harmonic transition-state theory on optB88-vdW//rev-vdW-DF2 run on reaction MoHCp(CO)3* → MoH(CO)3* + (Cp)* on Mo(110) precovered with 1.7 (Cp) per nm², 1.75 nm² cell (remark: the same calculation in rev-vdW-DF2 missed its lab check on clean surfaces' barriers; only an estimate, as no saddle converged; may be too fast, as any rise to the separated fragments isn't counted) finished: log10(reaction probability per collision from the gas) at 300 °C, site blocking by the layer ignored = 0.0
harmonic transition-state theory on rev-vdW-DF2 run on the reaction chd* → cyclo[CH2CHCHCHCHCH]* + H* on Ru(0001) precovered with 1.9 chd per nm², 1.59 nm² cell, chd: 1,3-cyclohexadiene (remark: this method missed its lab check on clean surfaces' barriers; any barrier to entering the layer is left out; may be too fast, as any rise to the separated fragments isn't counted) finished: log10(reaction probability per collision from the gas) at 300 °C, site blocking by the layer ignored = 0.0